Calculated properties

- the aqueous reaction HCl + In(OH)2(NH2)(H2O) → NH3 + InCl(OH)2(H2O), undissociated molecules at 1 mol/L in pure water, no explicit solvent: PBE0-D3(BJ)/SMD//B3LYP-D4 (remark: checked against only a few measurements) change in Gibbs energy on reaction at 25 °C -56.3 kJ mol⁻¹